Formula  Space group  Theory  Result
AgDySi  P-62m, No. 189  r²SCAN  imaginary part of the interband dielectric function at 0.5 eV 23; imaginary part of the interband dielectric function at 0.75 eV 15; imaginary part of the interband dielectric function at 1 eV 19; imaginary part of the interband dielectric function at 1.25 eV 24; imaginary part of the interband dielectric function at 1.5 eV 21; imaginary part of the interband dielectric function at 2 eV 17
ZnIrNiBa  R3m, No. 160  r²SCAN  imaginary part of the interband dielectric function at 3 eV 13; imaginary part of the interband dielectric function at 5 eV 3.5
ZnRuMg  Imma, No. 74  r²SCAN  imaginary part of the interband dielectric function at 3 eV 14; imaginary part of the interband dielectric function at 5 eV 5.5
MgPd2Cu2  C2/m  r²SCAN  imaginary part of the interband dielectric function at 3 eV 9.0; imaginary part of the interband dielectric function at 5 eV 5.6
Hg4MgSc2Li  R-3m, No. 166  r²SCAN  imaginary part of the interband dielectric function at 0.5 eV 58; imaginary part of the interband dielectric function at 0.75 eV 47; imaginary part of the interband dielectric function at 1 eV 36; imaginary part of the interband dielectric function at 1.25 eV 18; imaginary part of the interband dielectric function at 1.5 eV 13; imaginary part of the interband dielectric function at 2 eV 12
SnRuCa  P4/nmm, No. 129  r²SCAN  imaginary part of the interband dielectric function at 0.5 eV 5.4; imaginary part of the interband dielectric function at 0.75 eV 22; imaginary part of the interband dielectric function at 1 eV 28; imaginary part of the interband dielectric function at 1.25 eV 28; imaginary part of the interband dielectric function at 1.5 eV 22; imaginary part of the interband dielectric function at 2 eV 15
Y4C2F  Imma, No. 74  r²SCAN  imaginary part of the interband dielectric function at 0.5 eV 7.1; imaginary part of the interband dielectric function at 0.75 eV 8.6; imaginary part of the interband dielectric function at 1 eV 10; imaginary part of the interband dielectric function at 1.25 eV 8.3; imaginary part of the interband dielectric function at 1.5 eV 5.8; imaginary part of the interband dielectric function at 2 eV 7.3
Y2NS  R-3m, No. 166  r²SCAN  imaginary part of the interband dielectric function at 0.5 eV 0.02; imaginary part of the interband dielectric function at 0.75 eV 14; imaginary part of the interband dielectric function at 1 eV 8.3; imaginary part of the interband dielectric function at 1.25 eV 7.5; imaginary part of the interband dielectric function at 1.5 eV 9.4; imaginary part of the interband dielectric function at 2 eV 3.0
Sc3BiTe2  I4/mmm, No. 139  r2SCAN+rVV10  imaginary part of the interband dielectric function at 3 eV 9.3; imaginary part of the interband dielectric function at 5 eV 7.5
IrCu4Zn  Cmmm  r²SCAN  imaginary part of the interband dielectric function at 0.5 eV 51; imaginary part of the interband dielectric function at 0.75 eV 36; imaginary part of the interband dielectric function at 1 eV 32; imaginary part of the interband dielectric function at 1.25 eV 30; imaginary part of the interband dielectric function at 1.5 eV 26; imaginary part of the interband dielectric function at 2 eV 25
Sr3Au9Sn2  Immm  r²SCAN  imaginary part of the interband dielectric function at 0.5 eV 59; imaginary part of the interband dielectric function at 0.75 eV 53; imaginary part of the interband dielectric function at 1 eV 57; imaginary part of the interband dielectric function at 1.25 eV 40; imaginary part of the interband dielectric function at 1.5 eV 28; imaginary part of the interband dielectric function at 2 eV 16
Pt3Tc  I4/mmm, No. 139  r²SCAN  imaginary part of the interband dielectric function at 3 eV 22; imaginary part of the interband dielectric function at 5 eV 5.6